a single Ru adatom at an A step (with a square microfacet) of Cu(111) by transition-state theory on r2SCAN+rVV10 (remark: this method missed its lab check on barriers; the adatom is metastable, as it's lower once it enters or rearranges the surface; the prefactor is assumed, and may be tenfold off; only a scale, as the barrier is under 3 kT) => interlayer mass-transport rate per path, exchange mechanism, downward, at 400 °C 1.2e+11 s⁻¹
one adsorbed molybdenum atom at a step with a triangular microfacet (B type) on the (111) surface of platinum by transition-state theory on RPBE with PBEsol's prefactor (remark: the same calculation in r2SCAN+rVV10 missed its lab check on barriers; the adatom is metastable, as it's lower once it enters or rearranges the surface; the program warned about an electronic state; the prefactor is assumed, and may be tenfold off) => interlayer mass-transport rate per path, exchange mechanism, downward, at 25 °C 4e+08 s⁻¹, interlayer mass-transport rate per path, exchange mechanism, downward, at 100 °C 2.7e+09 s⁻¹, interlayer mass-transport rate per path, exchange mechanism, downward, at 250 °C 2.3e+10 s⁻¹, interlayer mass-transport rate per path, exchange mechanism, downward, at 400 °C 7.8e+10 s⁻¹
single Ru adatom at a B step (with a triangular microfacet) of Ru(0001), with Mn in every third edge site by transition-state theory on PBEsol (remark: the same calculation in r2SCAN+rVV10 missed its lab check on barriers; functionals disagree on its spin; the added element's arrangement is assumed; the prefactor is assumed, and may be tenfold off) => interlayer mass-transport rate per path, exchange mechanism, downward, at 25 °C 4.4e+07 s⁻¹, interlayer mass-transport rate per path, exchange mechanism, downward, at 100 °C 4.3e+08 s⁻¹, interlayer mass-transport rate per path, exchange mechanism, downward, at 250 °C 5.8e+09 s⁻¹, interlayer mass-transport rate per path, exchange mechanism, downward, at 400 °C 2.4e+10 s⁻¹
single Rh adatom at a B-type step on Rh(111) with Ru in every other edge site by transition-state theory on PBEsol (remark: the same calculation in r2SCAN+rVV10 missed its lab check on barriers; the added element's arrangement is assumed; the prefactor is assumed, and may be tenfold off) => interlayer mass-transport rate per path, exchange mechanism, downward, at 25 °C 680000 s⁻¹, interlayer mass-transport rate per path, exchange mechanism, downward, at 100 °C 1.4e+07 s⁻¹, interlayer mass-transport rate per path, exchange mechanism, downward, at 250 °C 4.4e+08 s⁻¹, interlayer mass-transport rate per path, exchange mechanism, downward, at 400 °C 3e+09 s⁻¹